Compound, Space group, Functional, Formation energy [eV per atom], experiment
Cu1 Mo11 O48 Ta12, #65, r²SCAN+U, -2.65, -
Ca1 Cu4 La1, #191, DFT-r2SCAN, -0.13, -
Te1 Zr2, #129, DFT-PBEsol, -0.62, -
O40 Sr1 Ti16 V7, #2, r²SCAN+U, -3.06, -
Al6 B32 Ba1 Ge2 W28, #65, DFT-r2SCAN, -0.32, -
Cu11Mg4Sn4SbTe20, I-42m, r²SCAN+rVV10, -0.29, -
B4 K1 O10 Tl3 Zn2, #2, DFT-r2SCAN, -1.97, -
C2 Pb2 Zr3, #166, DFT-r2SCAN, -0.69, -
Li1 Rh1 Sn1 Zn1, #216, DFT-r2SCAN, -0.46, -
Al1 Ge2 Ru2, #139, DFT-r2SCAN, -0.33, -
boron nitride (BN), #187, DFT-r2SCAN, -1.38, "BN (phase not stated): formation enthalpy = -254.4 kJ/mol, or -1.318 eV/atom (298 K)"
S1 Se3 Si2, #8, r²SCAN+rVV10, -0.55, -
KYO2, R-3m, r²SCAN+rVV10, -3.07, -
lutetium pyrosilicate (Lu₂Si₂O₇), #227, DFT-r2SCAN, -3.37, -
In1 Mg1 S4 Sc1, #13, r²SCAN+rVV10, -1.55, -
Co4 Cu1 Ti3, #166, DFT-r2SCAN, -0.28, -
As1 In1 Mg1, #11, DFT-r2SCAN, -0.41, -
bismuth indate (BiInO₃), #147, vdW-DF3-opt2, -1.51, -
Ac1 Cu8 In7 O16, #12, DFT-HSE06, -1.33, -
K2 O2 Sr1, #164, r²SCAN+rVV10, -1.85, -
ReOs3Ir3H6, P63/m, DFT-r2SCAN, 0.44, -
Cs1 Rh2 Sc3 Sn1, #139, DFT-r2SCAN, -0.72, -
rhenium ditelluride (ReTe₂), #2, r²SCAN+rVV10, -0.10, -
Ti3B20O6N20, P1, DFT-r2SCAN, -1.70, -